Computed values

* P-3m1 ZrTe2(0001) on P3121 Te(10-10): r²SCAN+rVV10 with HSE06 band edges (remark: this method failed a lab check: a barrier's change between two metals on one substrate) electron barrier 0.51 eV, hole barrier -0.10 eV
* P-3m1 ZrTe2(0001) on P-3m1 La2O3(0001): r²SCAN+rVV10 with HSE06 band edges (remark: this method failed a lab check: a barrier's change between two metals on one substrate) electron barrier 3.86 eV, hole barrier 1.41 eV
* HfNi2Ga on 6H-SiC(0001): r²SCAN with HSE06 band edges (remark: this method failed its lab check) electron barrier 0.82 eV, hole barrier 2.09 eV
* Ag₃Sn–β-Ga₂O₃(001) interface: r²SCAN with HSE06 band edges (remark: this method failed its lab check) electron barrier 1.19 eV, hole barrier 3.00 eV
* monolayer HfSe2 on Ru(0001): r²SCAN+rVV10 with HSE06 band edges (remark: this method failed a lab check: a barrier's change between two contacts, against spectra) electron barrier 0.266 eV, hole barrier 0.87 eV
* N_As at the interface of Al(001) with As-terminated GaAs(001), areal density 1.56 × 10¹⁴ cm⁻²: DFT-HSE06 (remark: an idealized interface; the same calculation in r2SCAN failed its lab check on Si and Ge) electron barrier 0.55 eV, hole barrier 0.80 eV
* NiSi2 on Si(111), with segregated Zn: r²SCAN with HSE06 band edges (remark: this method failed its lab check) electron barrier 0.71 eV, hole barrier 0.41 eV
* ZrSi₂(010) on top of ZnGeAs₂(100): r²SCAN+rVV10 with HSE06 band edges (remark: this method failed a lab check: a barrier's change between two metals on one substrate) electron barrier 0.71 eV, hole barrier 0.31 eV
* Pb(001)/NaTaO₃(120) (orthorhombic perovskite structure): r²SCAN+rVV10 with HSE06 band edges electron barrier -0.03 eV
* YPt₃(110) on top of MnF₂(100): r²SCAN+rVV10 with HSE06 band edges (remark: this method failed a lab check: a barrier's change between two metals on one substrate) electron barrier 2.45 eV, hole barrier 2.37 eV
* V₃S(110) on top of BeO₂H₂(001): r²SCAN+rVV10 with HSE06 band edges (remark: this method failed a lab check: a barrier's change between two metals on one substrate) electron barrier 1.56 eV, hole barrier 6.04 eV
* TiC(100) on top of GeSe(100): r²SCAN+rVV10 with HSE06 band edges (remark: this method failed a lab check: a barrier's change between two metals on one substrate) electron barrier 0.82 eV, hole barrier 0.51 eV
* TaAl₃–Si(110) interface: r²SCAN with HSE06 band edges (remark: this method failed its lab check) electron barrier 0.47 eV, hole barrier 0.65 eV
* Cr(110)/Al-ended LiAlO₂(101) (γ-LiAlO2 structure): r²SCAN+rVV10 with HSE06 band edges electron barrier 2.70 eV
* CoSi–Si(111) interface, with Pd segregation: r²SCAN with HSE06 band edges (remark: this method failed its lab check) electron barrier 0.53 eV, hole barrier 0.59 eV
* YSn₃–SiGe(001) interface: r²SCAN with HSE06 band edges (remark: this method failed its lab check) electron barrier 0.36 eV, hole barrier 0.68 eV